First-principles data

the (11-20) Al2CoCuNi surface [No. 156] (3.9 Å thick layer) was studied in r²SCAN, where its mean distance to the nearest neighbour equals 2.357 Å, its distance between the film's outermost nuclei equals 2.179 Å and its shortest distance between two atoms equals 2.341 Å.
Within GGA-PBEsol, the (100) surface of CaCo2As2 [P4/nmm] (6.1 Å film) is found to have a mean distance to the nearest neighbour of 2.409 Å, a distance between the film's outermost nuclei of 4.548 Å and a shortest distance between two atoms of 2.227 Å.
Within GGA-PBEsol, the (11-20) CrCuS2 surface [No. 160] (3.5 Å thick layer) is found to have a mean distance to the nearest neighbour of 2.221 Å, a distance between the film's outermost nuclei of 2.145 Å and a shortest distance between two atoms of 2.208 Å.
Within HSE, the (010) N2OTi2 surface [No. 36] (9.0 Å thick layer) is found to have a mean distance to the nearest neighbour of 1.804 Å, a distance between the film's outermost nuclei of 8.756 Å and a shortest distance between two atoms of 1.733 Å.
the (101) FeIr4Ru4 surface [No. 139] (10.2 Å thick layer) was studied in GGA-PBEsol, where its mean distance to the nearest neighbour equals 2.575 Å, its distance between the film's outermost nuclei equals 8.849 Å and its shortest distance between two atoms equals 2.544 Å.
A (001) surface slab of HfSiTa (film thickness ~7 Å, plane indexed on the ordered lattice, Zr replacing the outermost Hf atoms) was studied in GGA-PBEsol, where its mean distance to the nearest neighbour equals 2.712 Å, its height between the outermost atoms equals 4.823 Å and its distance from a replaced site to the nearest atom of the rest of the film equals 2.725 Å.
the (11-20) O2ScY surface [No. 166] (10.6 Å thick layer) was studied in r²SCAN, where its mean distance to the nearest neighbour equals 2.063 Å, its distance between the film's outermost nuclei equals 8.827 Å and its shortest distance between two atoms equals 1.972 Å.
Within r²SCAN, the (010) MoTi surface [No. 59] (11.0 Å thick layer) is found to have a mean distance to the nearest neighbour of 2.602 Å, a distance between the film's outermost nuclei of 9.414 Å and a shortest distance between two atoms of 2.399 Å.
the (001) CuMn4S8 surface [No. 216] (4.6 Å thick layer) was studied in r²SCAN (remark: not the ground state), where its mean distance to the nearest neighbour equals 2.302 Å, its distance between the film's outermost nuclei equals 2.679 Å and its shortest distance between two atoms equals 2.278 Å.
Within GGA-PBEsol, the (0001) surface of MnPt3 [P63/mmc] (4.5 Å film) is found to have a mean distance to the nearest neighbour of 2.691 Å, a distance between the film's outermost nuclei of 2.273 Å and a shortest distance between two atoms of 2.681 Å.
The (110) surface of LiCu2Si [Fm-3m] (6.0 Å film) was studied in r²SCAN, where its mean distance to the nearest neighbour equals 2.403 Å, its distance between the film's outermost nuclei equals 4.935 Å and its shortest distance between two atoms equals 2.310 Å.
the (100) CaGeSr surface [No. 129] (17.1 Å thick layer) was studied in r²SCAN, where its mean distance to the nearest neighbour equals 3.011 Å, its distance between the film's outermost nuclei equals 15.60 Å and its shortest distance between two atoms equals 2.863 Å.
The (110) surface of MgHgTe2 [I-42d] (13.7 Å film) was studied in HSE, where its mean distance to the nearest neighbour equals 2.773 Å, its distance between the film's outermost nuclei equals 11.99 Å and its shortest distance between two atoms equals 2.735 Å.
Within r²SCAN, the (001) In6LaNi4 surface [No. 121] (9.5 Å thick layer) is found to have a mean distance to the nearest neighbour of 2.585 Å, a distance between the film's outermost nuclei of 8.678 Å and a shortest distance between two atoms of 2.501 Å.
Within HSE, the (010) AsCs2Tl surface [No. 11] (9.9 Å thick layer) is found to have a mean distance to the nearest neighbour of 3.165 Å, a distance between the film's outermost nuclei of 8.353 Å and a shortest distance between two atoms of 2.728 Å.
the (100) BaGe2Ru2 surface [No. 70] (7.9 Å thick layer) was studied in r²SCAN, where its mean distance to the nearest neighbour equals 2.568 Å, its distance between the film's outermost nuclei equals 6.403 Å and its shortest distance between two atoms equals 2.335 Å.
Within GGA-PBEsol, a (001) surface slab of CaIn2Ni (approximately 8 Å thick, with Sn on the outermost In sites) is found to have a mean distance to the nearest neighbour of 2.624 Å, a height between the outermost atoms of 6.410 Å and a distance from a replaced site to the nearest atom of the rest of the film of 2.539 Å.
The (100) surface of AgCuIn2Se4 [I-42m] (11.8 Å film) was studied in r²SCAN, where its mean distance to the nearest neighbour equals 2.465 Å, its distance between the film's outermost nuclei equals 12.47 Å and its shortest distance between two atoms equals 2.340 Å.
the (010) Pd3Ti2 surface [No. 63] (4.7 Å thick layer) was studied in GGA-PBEsol, where its mean distance to the nearest neighbour equals 2.533 Å, its distance between the film's outermost nuclei equals 2.231 Å and its shortest distance between two atoms equals 2.521 Å.
A (010) surface slab of InPt5 (approximately 12 Å thick, with Cu on the outermost Pt sites) was studied in GGA-PBEsol, where its mean distance to the nearest neighbour equals 2.646 Å, its height between the outermost atoms equals 9.457 Å and its distance from a replaced site to the nearest atom of the rest of the film equals 2.552 Å.
Within r²SCAN, the (100) Ba3Cl2Si surface [No. 71] (4.7 Å thick layer) is found to have a mean distance to the nearest neighbour of 3.029 Å, a distance between the film's outermost nuclei of 2.305 Å and a shortest distance between two atoms of 2.967 Å.
Within HSE, the (100) BaGeLi2O4 surface [No. 121] (10.8 Å thick layer) is found to have a mean distance to the nearest neighbour of 1.916 Å, a distance between the film's outermost nuclei of 9.857 Å and a shortest distance between two atoms of 1.741 Å.
Within rev-vdW-DF2, a two-dimensional (2D) nanosheet of F2NpO2 [No. 166] (number of layers: 1) is found to have a mean distance to the nearest neighbour of 2.033 Å, a height between the outermost atoms of 3.551 Å and a lattice constant a of 4.188 Å.
the (11-20) AlAs2In3Sb2 surface [No. 156] (8.8 Å thick layer) was studied in r²SCAN, where its mean distance to the nearest neighbour equals 2.624 Å, its distance between the film's outermost nuclei equals 7.668 Å and its shortest distance between two atoms equals 2.401 Å.